First-principles data

hydroxylated (-111) face of monoclinic-phase HfO$_{2}$ bearing 2.3 terminal and 2.3 bridging OH groups per square nanometer, Cl atom (in Cl3Zr; bonded to Zr) of reacted ZrCl4 (split into Cl3Zr (on Hf and O) and Cl (on Hf)), surface coverage 0.76 nm⁻² | HSE06 ΔSCF on r2SCAN+rVV10 geometries (remark: its lab check passed, but had no case like this; other products may be lower) | Cl 2p3/2 BE (vs. E$_{vac}$ of the adsorbate-free surface, one-point calibration to experiment) 203.34 eV
Si(111), with one CH3 on each top Si atom, surface C atom (bonded to 3 H, and to C of the adsorbate; 2.1 Å above the adsorbate-free surface's top heavy atom) beside reacted CO2 (turned into C2H3O2 (with CH3 from the slab, on Si)), coverage 0.87 per nm² | PBEsol ΔSCF on r2SCAN+rVV10 geometries (remark: other products may be lower) | C 1s BE (vs. E$_{vac}$ of the adsorbate-free surface, one-point calibration to experiment) 289.70 eV
alpha-quartz SiO$_{2}$, defect pair of a C-on-Si substitution and the O self-interstitial (C$_{Si}$–O$_{i}$), most stable configuration of each charge state | DFT (r2SCAN) (remark: the supercell may bias an open shell's anisotropy; not checked against measurements) | strain derivative of the defect formation energy, dE_f/dε, for biaxial tension in the (001) plane, q = +1, E$_{F}$ at the VBM 18 meV/% | lowest slope of formation energy vs. tensile strain among defect orientations, uniaxial stress along [100], charge +1, Fermi level at the valence band maximum -23 meV/% | maximum strain derivative of the defect formation energy over orientations, uniaxial tension along [100], charge state +1, Fermi level at the VBM 66 meV/%
extrinsic stacking fault on (1 1 1) with displacement vector 1/6[1 1 -2] on each of two planes in fcc Cu | DFT (r2SCAN) | largest Voronoi-vertex distance to the nearest nucleus 1.79 Å
NiAl (space group #221), free-standing (110) slab, 3.04 nm thick,, 15 ML thick | RPBE on rescaled r2SCAN geometries | g(E$_{F}$), electronic density of states per atom at the Fermi level 0.446 states/(eV atom)
interstitial H in amorphous In-Ga-Zn oxide (In:Ga:Zn = 1:3:6), mean over sites | hybrid DFT (HSE06) (remark: a learned potential made the glass; not checked against measurements; only 16 of 32 sites gave a value; a larger cell would probably lower r2SCAN's barrier at some sites) | E$_{a}$,min of the single hop from H on metal to hydroxyl, q = -1 1.25 eV
InGaZnO$_{4}$ (amorphous), O atom (neighbours Ga at 1.86 Å (which has 4 O), Zn at 2.03 Å (5 O), Zn at 2.05 Å (4 O), In at 2.21 Å (5 O); 2.35 Å from the defect) at interstitial H (charge -1; as H on metal; nearest metals Zn at 1.7 Å, In at 1.8 Å, Zn at 2.8 Å, In at 2.8 Å and Ga at 2.9 Å) | DFT (r2SCAN) (remark: not checked against measurements; a learned potential made the glass; usually not the lowest form at this charge; without the cell's charged background, about 0.2 eV higher per unit of positive charge; with the core hole its sign may differ) | O 1s BE shift (initial state only) vs. mean O BE of the defect-free film 0.29 eV | change in the atom's initial-state O 1s binding energy on introducing the defect -0.38 eV
Sn-alloyed SrTiO$_{3}$ perovskite with 7 Sn on the Ti sublattice per 8 formula units, one special quasirandom structure, stress-free geometry, space group P-1, pseudocubic a ≤ b ≤ c, mechanically clamped single domain at 0 K | DFT (LDA) (remark: the same calculation in r2SCAN+rVV10 missed its lab check; omits the quantum motion that keeps real SrTiO3 non-polar) | lowest eigenvalue of ε(0) 18.6 | second-largest eigenvalue of the total (electronic + ionic) dielectric tensor 19.8 | largest principal zero-frequency dielectric constant 22.2